Computed values

[hybrid DFT (HSE06)] Na2MgSiO4 (Pc, no. 7): theoretical Eg (direct) = 5.75 eV
[r2SCAN+U] Mg4VO5 (I4/mmm, no. 139): formation energy per atom = -2.85 eV per atom
[derived from AFQMC on cohesion (with the RPA's size correction)] B1 strontium telluride: correlation component E_coh^corr of the cohesive energy = 1.13 eV per atom
[r2SCAN+rVV10] AgTe5 (Cmcm, no. 63), (100)-oriented surface: surface energy = 0.36 J/m2
[r2SCAN+rVV10] La4AsTe7 (P-4m2): ρ = 6.83 g/cm^3, energy relative to the most stable decomposition products = 12 meV atom⁻¹, cohesive energy Ec = 4.73 eV per atom, density of states at the Fermi level = 0.15 per eV per atom
[DFT (r2SCAN)] Al5C3N (P63mc), (10-10) surface: surface energy = 1.63 J/m2
[r2SCAN+rVV10] ZnIn2Te4 (I-4): net magnetization = 0.00 μ_B/atom
[DFT (r2SCAN)] Cd2Ge2As3N (C2, no. 5): cell volume per atom = 21.6 Å³ per atom
[DFT (r2SCAN)] Mn3FeAl4 (P4/mmm, no. 123): bulk modulus K = 105 GPa
[DFT (r2SCAN)] ScMnGe2 (Pbam, no. 55): highest magnetic moment on any atom = 3.23 μ_B, magnetization = 0.00 T, magnitude of the spin polarization at the Fermi level = 0.00 %, FM stabilisation energy against the most favourable competing order = -32 meV per magnetic atom
[AFQMC on cohesion (with the RPA's size correction)] CaMg2As2 (P-3m1, no. 164): E_coh (AFQMC) = 3.279 eV per atom, ratio of the correlation contribution to the total cohesive energy = 38 %
[DFT (r2SCAN)] BiMg2O4 (Fd-3m): highest magnetic moment on any atom = 0.16 μ_B, magnetization = 0.00 T, FM stabilisation energy against the most favourable competing order = -7 meV per magnetic atom
[DFT (r2SCAN)] Hf2GaSi (Amm2, no. 38): net magnetization = 0.00 μ_B/atom
[DFT (r2SCAN)] Hf3Cr2Ga6 (Pmmn, no. 59), (102)-oriented surface: surface energy = 1.62 J/m2
[r2SCAN+rVV10] LaGaSe2 (Pm): shear modulus μ = 40 GPa, elastic modulus (E) = 100 GPa
[derived from r2SCAN and from AFQMC on cohesion (with the RPA's size correction)] MgSiAsP (Cc, no. 9): volumetric cohesive energy E_coh/V from auxiliary-field QMC = 0.166 eV/Å³